DFT results

| Crystal | Space group | Method | Result |
|---|---|---|---|
| GeWO4 | C2/c | r²SCAN+U | O 2p orbital occupancy per atom 4.8; VBM-referenced center of mass of the occupied O 2p partial DOS -4.14 eV |
| PtCrSe4 | C2/m | r²SCAN+rVV10 | Pt 5d orbital occupancy per atom 8.4; centre of gravity of the occupied Pt 5d states with respect to the Fermi energy -3.87 eV; Cr 3d orbital occupancy per atom 4.8; centre of gravity of the occupied Cr 3d states with respect to the Fermi energy -1.88 eV; Se 4p orbital occupancy per atom 4.3; centre of gravity of the occupied Se 4p states with respect to the Fermi energy -2.97 eV |
| C13H18BrNO2S | P-1 | r²SCAN+rVV10 | C 2p orbital occupancy per atom 2.9; VBM-referenced center of mass of the occupied C 2p partial DOS -4.10 eV; H 1s orbital occupancy per atom 0.7; VBM-referenced center of mass of the occupied H 1s partial DOS -4.65 eV; O 2p orbital occupancy per atom 4.8; VBM-referenced center of mass of the occupied O 2p partial DOS -3.15 eV |
| MgAgZn2 | I-4m2 | r2SCAN | Ag 4d orbital occupancy per atom 9.9; centre of gravity of the occupied Ag 4d states with respect to the Fermi energy -5.66 eV; Zn 3d orbital occupancy per atom 10; centre of gravity of the occupied Zn 3d states with respect to the Fermi energy -7.85 eV |
| Ag2CuGaSe4 | I-4 | r2SCAN | Ga 4p orbital occupancy per atom 1.7; Se 4p orbital occupancy per atom 4.6; centre of gravity of the occupied Se 4p states with respect to the Fermi energy -2.87 eV |
| Ca2ZnGa | P4/mmm | r2SCAN | Zn 3d orbital occupancy per atom 10; centre of gravity of the occupied Zn 3d states with respect to the Fermi energy -7.19 eV; Ga 4s orbital occupancy per atom 1.7; centre of gravity of the occupied Ga 4s states with respect to the Fermi energy -5.64 eV; Ga 4p orbital occupancy per atom 3.2; centre of gravity of the occupied Ga 4p states with respect to the Fermi energy -1.17 eV |
| YNiAl4Ge2 | R-3m | r2SCAN | Ge 4s orbital occupancy per atom 1.3; centre of gravity of the occupied Ge 4s states with respect to the Fermi energy -8.88 eV; Ge 4p orbital occupancy per atom 3.2; centre of gravity of the occupied Ge 4p states with respect to the Fermi energy -2.85 eV |
| Rb2Pu3VO12 | C2/m | r²SCAN+U | V 3d orbital occupancy per atom 2.8; VBM-referenced center of mass of the occupied V 3d partial DOS -3.78 eV; O 2p orbital occupancy per atom 4.5; VBM-referenced center of mass of the occupied O 2p partial DOS -2.78 eV |
| CsK2SbI6 | R3 | r²SCAN+rVV10 | Sb 5p orbital occupancy per atom 2.4; I 5p orbital occupancy per atom 5.5; VBM-referenced center of mass of the occupied I 5p partial DOS -1.05 eV |
| Nb2Pd9Zn | P4/mmm | r2SCAN | Nb 4d orbital occupancy per atom 4.0; centre of gravity of the occupied Nb 4d states with respect to the Fermi energy -3.72 eV; Pd 4d orbital occupancy per atom 9.3; centre of gravity of the occupied Pd 4d states with respect to the Fermi energy -3.68 eV; Zn 3d orbital occupancy per atom 10; centre of gravity of the occupied Zn 3d states with respect to the Fermi energy -7.41 eV |
| Ca2Tc3O8 | C2/m | r2SCAN | Tc 4d orbital occupancy per atom 4.8; VBM-referenced center of mass of the occupied Tc 4d partial DOS -3.56 eV; O 2p orbital occupancy per atom 5.0; VBM-referenced center of mass of the occupied O 2p partial DOS -4.04 eV |
| CaCu2Al9 | I41/amd | r2SCAN | Cu 3d orbital occupancy per atom 9.7; centre of gravity of the occupied Cu 3d states with respect to the Fermi energy -4.32 eV; Al 3p orbital occupancy per atom 2.3; centre of gravity of the occupied Al 3p states with respect to the Fermi energy -4.27 eV |